Calculated properties

Formula	Symmetry	Case	Theory	Remark	Result
pristine (001) facet of m-ZrO2	-	O atom (in C5H7O2; bonded to C, and to 2 Zr of the surface) of reacted acetylacetone (enol) (split into C5H7O2 (on Zr) and H (on O)), at a coverage of 0.93/nm²	r2SCAN ΔSCF on r2SCAN+rVV10 geometries	not checked against measurements; the surface is metastable, as it has a lower form; other products may be lower	O 1s XPS chemical shift from O bound to C in gas-phase acetylacetone (Hacac) 0.73 eV; initial-state part of the O 1s shift (relative to O bonded to C in gaseous Hacac) 2.19 eV; ΔBE_fs(O 1s) relative to O bonded to C in gas-phase Hacac -1.46 eV
alpha-Al2O3	R-3c	La-O pair (La_Al–O_i), charge -2, atom: O with 4 Al at 1.86 to 1.90 Å and 4 O at 2.19 to 2.40 Å, part of the defect	HSE06 ΔSCF on r2SCAN geometries	such values missed their lab check	O 1s core-level shift relative to the perfect crystal -2.08 eV